α-Al (111)/β-K$_2$SO$_4$ (001) by r2SCAN+rVV10 -> shortest distance across 1.99 Å, interface dipole 2.57 eV
tetragonal YSi$_2$ (001)/cubic CaS (100), lattice match 2 by r2SCAN+rVV10 -> shortest distance across 2.75 Å, interface dipole 1.12 eV
fcc Cu (111)/trigonal CuScS$_2$ (11-20) by r2SCAN+rVV10 -> shortest distance across 2.27 Å, interface dipole 0.656 eV
cubic SrMg (110)/ferroelectric orthorhombic ZrO$_2$ (110) by r2SCAN+rVV10 -> shortest distance across 1.95 Å, interface dipole 0.594 eV
orthorhombic Y$_3$Ge$_4$ (001)/orthorhombic ZnGeN$_2$ (010) by r2SCAN+rVV10 -> shortest distance across 1.92 Å, interface dipole -0.956 eV
tetragonal Ta$_5$Si$_3$ (211)/rhombohedral MgB$_9$N (10-11) by r2SCAN+rVV10 -> shortest distance across 2.01 Å, interface dipole 0.199 eV
orthorhombic Cr$_3$C$_2$ (001)/chalcopyrite AgAlTe$_2$ (103) by r2SCAN+rVV10 -> shortest distance across 2.16 Å, interface dipole -0.375 eV
P63/mmc Hf2S(0001) on F-43m ZnTe(110) by r2SCAN+rVV10 -> shortest distance across 2.75 Å, interface dipole 0.461 eV
I4/mmm NbGa3(001) on F-43m ZnS(100) by r2SCAN+rVV10 -> shortest distance across 2.62 Å, interface dipole 0.196 eV
Fm-3m MgO(100) on Fd-3m ZnGa2O4(100) by r2SCAN+rVV10 -> shortest distance across 1.92 Å, interface dipole -1.42 eV
NaCl-type HoAs (100)/cubic ScN (100) by r2SCAN+rVV10 -> shortest distance across 2.39 Å, interface dipole 0.551 eV
trigonal Ti$_3$O (0001)/cubic BN (111)A, lattice match 2 by r2SCAN+rVV10 -> shortest distance across 1.87 Å
orthorhombic PtSi (100)/cubic BaZrO$_3$ (100) by r2SCAN+rVV10 -> shortest distance across 1.68 Å, interface dipole 2.14 eV
tetragonal TlInSe$_2$ (100)/cubic GaAs (111)A, lattice match 2 by r2SCAN+rVV10 -> shortest distance across 2.48 Å, interface dipole 0.159 eV
L21 Co$_2$FeAl (111)/trigonal CaO$_2$H$_2$ (0001) by r2SCAN+rVV10 -> shortest distance across 1.60 Å, interface dipole 2.42 eV
hexagonal Ru (0001)/α-BaCu$_2$S$_2$ (001) by r2SCAN+rVV10 -> shortest distance across 2.33 Å, interface dipole 0.269 eV
rhombohedral Ni$_3$Se$_2$ (10-11)/anti-Ruddlesden–Popper Ca$_4$Bi$_2$O (001) by r2SCAN+rVV10 -> shortest distance across 2.79 Å, interface dipole 1.05 eV
hexagonal VB$_2$ (10-11)/orthorhombic GeSe (100) by r2SCAN+rVV10 -> shortest distance across 2.20 Å, interface dipole 0.913 eV
pyrite-type PdAs$_2$ (110)/cubic C (110) by r2SCAN+rVV10 -> shortest distance across 2.00 Å
fcc Au (110)/hexagonal InN (11-20) by r2SCAN+rVV10 -> shortest distance across 2.17 Å, interface dipole 0.285 eV
orthorhombic PdP$_2$O$_6$ (010)/cubic BaSnO$_3$ (100) by r2SCAN+rVV10 -> shortest distance across 2.15 Å
orthorhombic PtSi (011)/hexagonal YCuO$_2$ (10-10) by r2SCAN+rVV10 -> shortest distance across 1.62 Å, interface dipole 1.70 eV
Fm-3m Al(111) on C2/c Bi2Ti4O11(201) by r2SCAN+rVV10 -> shortest distance across 1.79 Å, interface dipole -0.610 eV
A15 Nb$_3$Te (111)/monoclinic MgGeO$_3$ (11-1) by r2SCAN+rVV10 -> shortest distance across 1.83 Å, interface dipole -1.26 eV